Simulation summary

wurtzite AlN, phosphorus on the aluminum site, charge state 0, 1×10²⁰ defects per cm³; r²SCAN + T-matrix and Boltzmann transport (remark: this method missed its lab check); mean phonon-defect scattering rate from the force-constant change alone (2 THz) 2.5 ns⁻¹; mean phonon-defect scattering rate from the force-constant change alone (3 THz) 23 ns⁻¹; mean phonon-defect scattering rate from the force-constant change alone (4 THz) 180 ns⁻¹; mean phonon-defect scattering rate from the force-constant change alone (6 THz) 120 ns⁻¹; mean phonon-defect scattering rate from the force-constant change alone (8 THz) 110 ns⁻¹; mean phonon-defect scattering rate from the force-constant change alone (12 THz) 120 ns⁻¹
amorphous phase of In-Ga-Zn-O with 5:1:6 cation stoichiometry, In atom (neighbours O at 2.10, 2.13, 2.15, 2.17 and 2.20 Å; nearest metal In at 3.09 Å; 4.79 Å from the defect) at an O vacancy (charge +1; the missing O was bonded to 1 In and 3 Zn; nearest metals In at 1.6 Å, Zn at 2.0 Å, Zn at 2.2 Å, Zn at 2.6 Å and Zn at 3.0 Å); LAK on r²SCAN geometries (remark: not checked against measurements; a learned potential made the glass; the isotropic part lacks core polarization; this form is never the stable one in HSE06); isotropic ¹¹⁵In hyperfine coupling 42.3 MHz; principal ¹¹⁵In hyperfine value (smallest in size) 39.9 MHz; principal ¹¹⁵In hyperfine value (middle in size) 40.6 MHz; principal ¹¹⁵In hyperfine value (largest in size) 46.5 MHz
fluorinated monoclinic HfO2(-111), with 18.3 F per nm², reaction HfCl3* + F* + SiCl4(g) → HfCl4* + SiFCl3(g) at a top Hf atom (originally bonded to already come out onto the surface, 6.3 Å from its site, and has 6 F), in a rebuilt form of the surface, 1.31 nm² cell; ωB97M-V//r²SCAN+rVV10 (remark: not checked against measurements; a state may be metastable; includes a rearrangement of the surface; the surface has many rebuilt forms, and lower ones may exist; the surface is metastable, as it has a lower form); reaction energy of the ligand's uptake -0.01 eV
gas-phase reaction Al(CH3)3 + cyclo[NHSiH2NHSiH2] → Al(cyclo[NSiH2NHSiH2])(CH3)2 + CH4, second reactant: a molecular model of a silazane ring of two Si; surface modeled: silicon nitride; r²SCAN-D4//ωB97X-D3(BJ) (remark: not checked against measurements; a structure keeps a stray imaginary mode); activation enthalpy at 298 K (from separated reactants, singlet path) -14.8 kJ/mol
adlayer of RuCp on Ru(0001), A = 1.59 nm²; rev-vdW-DF2; work function (0.6 per nm²) 4.71 eV; mean Bader charge per adsorbate (0.6 per nm²) 0.14 e; work function (1.3 per nm²) 4.37 eV; mean Bader charge per adsorbate (1.3 per nm²) 0.08 e; work function (1.9 per nm²) 4.06 eV; mean Bader charge per adsorbate (1.9 per nm²) 0.05 e
Si-H bond cleavage in SiH(GeH₃)₂-H (SiGe cluster model) by aqueous HF, extra explicit waters: 3, etchant: 1 M, mechanism: associative; ωB97M-V/SMD//B3LYP-D4 (remark: this method missed its lab check; the change with temperature is unreliable); Gibbs energy barrier at 80 °C (largest rise from the reactants or any minimum reached first) 95.5 kJ/mol; log10 of the Eyring rate per bond in s⁻¹ (80 °C, 1 mol/L of etchant) -1.3
Cu (space group Fm-3m), Re on Cu's site at the 1/2⟨110⟩ 60° dislocation, Burgers vector 1/2⟨110⟩, line along ⟨110⟩, glide plane (111), one defect per 7.6 Å of line; PBEsol; distance from Re to its nearest atom (at the core) 2.5 Å; Löwdin charge of Re (at the core) -0.58 e; distance of its best site from the core's centre 3.5 Å; excess Voronoi volume of its best site in the clean core 5.9 %
hydroxyl-covered monoclinic HfO₂(1̄11) with OH densities of 2.3 nm⁻² (terminal) and 2.3 nm⁻² (bridging), surface Hf atom (bonded to 6 O, and to N of the adsorbate; 1.8 Å below the adsorbate-free surface's top heavy atom) beside intact adsorbed benzotriazole, surface coverage 0.76 nm⁻²; r²SCAN on r²SCAN+rVV10 geometries; Bader charge of Hf (ground state) 2.66 e; Bader charge of Hf (with the core hole, counting its charge) 2.80 e
pristine RuAl (110) facet, C atom (bonded to O and Co; one of 3 alike) of intact adsorbed dicobalt hexacarbonyl tert-butylacetylene, surface coverage 1.00 nm⁻²; PBEsol ΔSCF on r²SCAN+rVV10 geometries (remark: not checked against measurements; at best metastable, as a reacted form is lower); core-level C 1s binding-energy shift (relative to C bonded to O and Co in gaseous CCTBA, after adding the adsorbate-free surface's work function) -1.98 eV
the reaction MoBr2* + H* → MoBr* + HBr* on Si-terminated Mo3Si(110); harmonic transition-state theory on rev-vdW-DF2 (remark: this method missed its lab check on barriers); log10 of the forward rate constant in s⁻¹ (200 °C, per site at unit coverages) 0.3; log10 of the forward rate constant in s⁻¹ (300 °C, per site at unit coverages) 2.7; log10 of the forward rate constant in s⁻¹ (400 °C, per site at unit coverages) 4.3; log10 of the backward rate constant in s⁻¹ (300 °C, per site at unit coverages) 12.6
gaseous YCl2(OEt), name: dichloro(ethoxo)yttrium; ωB97X-D3(BJ); zero-point energy 1.967 eV
gaseous MoF3, name: molybdenum trifluoride; CCSD(T)//ωB97X-D3(BJ) (remark: not checked against measurements); vertical ionization energy 9.92 eV; adiabatic ionization energy 9.55 eV; vertical electron affinity 1.08 eV
SiCH₃ bound to the Si-terminated (210) face of TiSi (unit cell with b < c < a); optB88-vdW//rev-vdW-DF2 (remark: the same calculation in rev-vdW-DF2 missed its lab check); formation energy (against CH4(g), SiH4(g) and H2(g)) 0.25 eV
dissociative electron attachment to gas-phase SiBrI₃ yielding SiBrI₂⁻ + I; PBE0-D3(BJ)//ωB97X-D3(BJ) (remark: not checked against measurements); thermochemical threshold energy at 0 K -0.26 eV
surface reaction PF₂* → PF* + F* on the Si-terminated MnP-type RhSi(011) surface (axes b < a < c); harmonic transition-state theory on optB88-vdW//rev-vdW-DF2 (remark: the same calculation in rev-vdW-DF2 missed its lab check on barriers); log10 of the forward rate constant in s⁻¹ (200 °C) 10.0; log10 of the forward rate constant in s⁻¹ (300 °C) 10.5; log10 of the forward rate constant in s⁻¹ (400 °C) 10.8; log10 of the backward rate constant in s⁻¹ (300 °C, per site at unit coverages) 0.2
β-SiC, phosphorus on the carbon site, μ_i = μ_i(pure element) for every species; rev-vdW-DF2 with HSE06 band edges (remark: not converged with the cell's size; not checked against measurements); formation energy with Fermi level in mid gap 1.37 eV; most stable charge with Fermi level in mid gap 1 e